one-shot HSE06 on r2SCAN+rVV10 orbitals and geometries gives an unsupported 4-cation-layer slab model of the rutile (P42/mnm) TiO₂ (110) surface (cell: 2×1, cell area: 38 Å², H₂O uptake: 2 per face per cell) (remark: not checked against measurements; sensitive to the arrangement of H; one-shot gaps come out too wide in this compound; the k-mesh can miss a band edge) an electron affinity (mean of both faces) of 3.04 eV and a computed band gap (counting any surface states) of 4.07 eV. harmonic transition-state theory on optB88-vdW//rev-vdW-DF2 predicts that the dissociation of CH₂NH* into CH₂* and NH* on Mo/N-terminated β-Mo₂N(001) (remark: the same calculation in rev-vdW-DF2 missed its lab check on barriers) has a log10 of the forward rate constant in s⁻¹ (200 °C) of -2.7, a log10 of the forward rate constant in s⁻¹ (300 °C) of 0.2, a log10 of the forward rate constant in s⁻¹ (400 °C) of 2.2, a log10 of the backward rate constant in s⁻¹ (300 °C, per site at unit coverages) of -3.9 and a log10 of the reaction probability per collision from the gas (300 °C) of 0.0. PBE0-D3(BJ) gives the gas-phase reaction MoCl(OiPr)4 → MoCl(OiPr)3 + OiPr a Mo-O distance to the leaving ligand in the reactant of 1.896 Å, a total Wiberg-Mayer bond order to the leaving ligand of 0.88, a relaxed force constant of the bond that breaks of 335 N/m, a Bader charge on the leaving ligand in the reactant of -0.49 e and an electronic dissociation energy to unrelaxed fragments of 354 kJ/mol. r2SCAN predicts that an O atom (bonded to 3 In; 2.03 Å from the defect) at interstitial H (charge +1; as a hydroxyl; nearest metals Ga at 2.5 Å, In at 2.8 Å, In at 2.9 Å, In at 3.0 Å and In at 3.0 Å) in amorphous InGaZnO4 of low density (4.75 g/cm³) (remark: such values missed their lab check; a learned potential made the glass; includes a lasting rearrangement of the glass) has a quadrupole coupling C_Q of ¹⁷O of 3.69 MHz and a field-gradient asymmetry η of 0.68. B2GP-PLYP-D3(BJ)//ωB97X-D3(BJ) predicts that the gas-phase dissociative electron attachment e⁻ + WF5(NHMe) → WF4(NHMe)⁻ + F (remark: not checked against measurements) has a thermochemical threshold energy at 0 K of 3.10 eV. r2SCAN-D4//ωB97X-D3(BJ) gives gaseous CuCl(NH3) (name: amminechlorocopper) (remark: not checked against measurements; the double hybrid and the other functionals disagree) a vertical ionization energy of 8.66 eV and an adiabatic ionization energy of 8.63 eV. a mean-field microkinetic model on rev-vdW-DF2 (worse than guessing on published processes) predicts that thermal TiSi₂ ALD on Si-terminated C49-TiSi₂(021) (a < c < b) using TiBr₄/SiH₄ cycles (doses: 10 Pa for 2 s then 100 Pa for 10 s, with 5 s purges) (remark: this model missed its lab check; some by-products' volatility is assumed; self-limited growth) has a net Si growth per cycle (300 °C) of 1.8 atoms/nm², a net Ti growth per cycle (300 °C) of 0.89 atoms/nm², a net Si growth per cycle (400 °C) of 3.4 atoms/nm² and a net Ti growth per cycle (400 °C) of 1.7 atoms/nm². rev-vdW-DF2 predicts that the reaction Ti(CH3C(CH2)CH3)(CH3)Cl2* → Ti(CH3)Cl2* + CH3C(CH2)CH3* on Al-terminated Al3Ti(110) (remark: the saddle is mainly another motion than the bond's breaking) has a Ti-C distance in the transition state (breaking bond) of 2.79 Å, a magnitude of the transition state's imaginary frequency (rigid slab) of 44 cm-1, a net Bader charge on the adsorbate in the transition state of -2.42 e and a zero-point correction to the forward barrier of 0.00 eV. RPBE gives a Si dangling bond (backed by two O and one Ge) near the interface of SiO2 on Ge(001) (1.1 Å into the amorphous SiO2 from interface 2, total charge 0, reaction: Si• + H2O → Si-OH + H) (remark: one path at one site in one model; the released atom ends up bonded, not free; more than one step, with one saddle converged; not checked against measurements) a reverse barrier of 0.82 eV. r2SCAN with HSE06 band edges predicts that carbon-site aluminum in silicon carbodiimide nitride (Si₂CN₄) (space group Aea2, orthorhombic) (remark: this method missed its lab check on levels) has a zero phonon line (electron capture at charge 0) of 3.41 eV, a relaxation energy (electron capture at charge 0) of 0.80 eV, a mean phonon energy (electron capture at charge 0) of 83 meV, a classical barrier to nonradiative capture (electron capture at charge 0) of 2.11 eV and an emission width at 300 K (electron capture at charge 0) of 0.63 eV. HSE06-D3(BJ)//r2SCAN+rVV10 predicts that the reaction Si-H* + SiH2I2 → Si-I* + SiH3I on Si(100)-(2×1):H with one H per dimer atom (1.18 nm² surface unit cell) (remark: r2SCAN+rVV10 missed its lab check on barriers) has an activation barrier (from the adsorbed state) of 1.36 eV and a transition-state energy (relative to the separated reactants) of 0.74 eV. r2SCAN + SOC + Boltzmann transport with a constant mean free path predicts that CaPdSn (space group Pnma, orthorhombic) (structure optimized with r2SCAN, axes chosen so that c > a > b) (remark: not checked against measurements) has a transverse orbital magnetoresistance Δρ/ρ (averaged over three axes, with field times mean free path at 100 T nm) of 1.9 %, a transverse orbital magnetoresistance Δρ/ρ (averaged over three axes, with field times mean free path at 1000 T nm) of 38 %, a longitudinal orbital magnetoresistance Δρ/ρ (averaged over three axes, with field times mean free path at 100 T nm) of 0.54 % and a longitudinal orbital magnetoresistance Δρ/ρ (averaged over three axes, with field times mean free path at 1000 T nm) of 12 %.